Simulation summary

## Rh₅Ti₃(201) surface (Pbam)
r2SCAN results
surface energy: 2.26 J/m2

## BeSiAsP (Cc)
r2SCAN+rVV10 results
magnetic moment: 0.00 μB/atom

## ordered TiGe₀.₅Si₁.₅ (Pmmn)
r2SCAN, from the Fermi surface results
mean plasma frequency: 2.92 eV

## Sn₄Ni₄Ca₃ (I4̄3m)
r2SCAN results
magnetic moment: 0.13 μB/atom

## Hf2GeSiO8 (I-4)
HSE06 results
volume: 10.0 Å³/atom

## ordered SrSe₀.₅S₀.₅ (R3̄m)
DD-r2SCANH with spin-orbit coupling results
calculated band gap: 3.87 eV

## BiSnLa (Cmcm), neutral point defect V_Bi, Bi-rich
r2SCAN+rVV10 results
formation energy: 1.32 eV

## In₂Zr₆N (Fm3̄m), point defect Clᵢ
r2SCAN results
binding energy of one added Cl atom: 1.23 eV
volume that one added Cl atom takes up: 20.6 Å³
change of the cell's net moment with one Cl atom added: -7.96 μB

## ordered Cd₀.₅Zn₀.₅Te₀.₅Se₀.₅ (R3m)
HSE06 results
calculated band gap: 0.81 eV

## GaHg₂AgTe₄ (I4̄2m)
r2SCAN results
electronic permittivity by r2SCAN: 12.90

## C14 Laves phase Ru₂Zr(112̄2) surface
r2SCAN results
work function: 4.23 eV

## Rb2Hg3Se4 (Ibam)
r2SCAN+rVV10 results
remark: with most of the surface rearranged
elongation of the equilibrium shape: 1.28
flatness of the equilibrium shape: 1.1
share of the equilibrium shape on its main form of face: 48 %
mean surface energy of the equilibrium shape: 0.33 J/m²
formation energy of a 5 nm particle: -0.634 eV per atom
sphericity of the equilibrium shape: 0.93

## Zr₆C₃O₂ (C2/m)
PBEsol results
formation energy: -1.63 eV/atom

## ordered Ag₂Mg₀.₈₇₅Zn₀.₁₂₅GeO₄ (I4̄)
r2SCAN results
volume: 13.7 Å³/atom

## FeMn₂Ge₃ (Cmmm), point defect Heᵢ
r2SCAN results
binding energy of one added He atom: -0.96 eV
volume that one added He atom takes up: 2.1 Å³
change of the cell's net moment with one He atom added: 0.26 μB

## HgCu₂GeTeS₃ (Cm), point defect Sc_Cu
a hydrogen-like model (on r2SCAN's band mass) results
remark: a hydrogen-like estimate
defect's donor level, below the conduction-band bottom: 0.01 eV
defect's deepest level, from the nearer band edge: 0.03 eV